Within DFT (LDA), monoclinic ordered PbS<sub>0.75</sub>Se<sub>0.25</sub> (P2<sub>1</sub>/m) (remark: doubtful: it includes the strain energy of another functional's geometry) is found to have a formation enthalpy of -0.55 eV atom⁻¹.
Ga substituting for Al in Ca2Cu4Zn3Al (P-4m2) (1 in 4) was studied in BEEF-vdW, where its mean density of states in a window of roughly ±0.4 eV centred on E<sub>F</sub> equals 0.453 states/eV per atom.
The (100) surface of SrPdAgAs2 (P4/nmm) (6.6 Å film) was studied in DFT-HSE06, where its mean density of states in a window of roughly ±0.2 eV centred on E<sub>F</sub> equals 0.535 states/eV per atom.
HgMg3Te4 (Pmm2) was studied in DFT-HSE06, where its formation enthalpy equals -0.84 eV atom⁻¹.